Simulation summary

Ge1 N4 Si2 in Cc, monoclinic, under biaxial strain of +0.5% in the (010) plane | rVV10 | calculated band-gap energy: 2.98 eV
Bi2 S3, atomically thin sheet, biaxial strain ε∥ = +2% | r²SCAN | mh* (harmonic average over directions): 1.737 m_e | E_strained − E_unstrained: 3.303 meV/atom | avg. in-plane σ2D (tension > 0): 0.652 N/m
m-ZrO2, under biaxial strain of -0.75% in the (010) plane | LDA | maximum distance from Zr to its first-shell neighbors: 2.212 Å | (010) out-of-plane strain: 0.565 %
Pb2ZrHfO6 in P4mm | GW (G0W0@PBE) | calculated band-gap energy: 2.68 eV